Simulation summary

Formula, System, Functional, Remark, Quadrupole coupling C_Q of ¹⁷O [MHz], Field-gradient asymmetry η
a-InGaZnO4 (cooling rate 270 K/ps), "O atom (bonded to 1 In and 2 Ga; 2.79 Å from the defect) at an O vacancy holding two H (charge +2; as one H on metal and a hydroxyl; the missing O was bonded to 1 In, 1 Ga and 2 Zn; nearest metals Ga at 1.8 Å, In at 2.1 Å, Zn at 2.4 Å, Zn at 2.5 Å and In at 3.5 Å)", r2SCAN, such values missed their lab check; a learned potential made the glass, 5.51, 0.62